Calculated properties

HSE06 run on baddeleyite-type hafnia, zirconium substituting for hafnium neighboring a nitrogen interstitial (Zr_Hf–Nᵢ), charge +2, spin 1/2, about C1 symmetry, nucleus: Hf with 7 O at 2.03 to 2.26 Å and 1 N at 2.93 Å, 2.93 Å from the atom with the most spin finished: Voronoi spin population of the atom = 0.007 electrons, l = 0 projected spin population in the atom's PAW sphere = 0.001 electrons, p-orbital spin population in the atom's PAW sphere = 0.001 electrons, integrated d spin density inside the atomic PAW sphere = 0.004 electrons
HSE06 run on 4H-SiC (space group P63mc), Mo on Si's site, 4H polytype, charge -1, spin 3/2, on the quasi-cubic site of Si, about Cs symmetry, nucleus: Si with 4 C at 1.85 to 1.89 Å, 3.11 Å from the atom with the most spin, mean of 2 alike finished: Voronoi spin population of the atom = 0.031 electrons, l = 0 projected spin population in the atom's PAW sphere = 0.009 electrons, p-orbital spin population in the atom's PAW sphere = 0.011 electrons, integrated d spin density inside the atomic PAW sphere = 0.001 electrons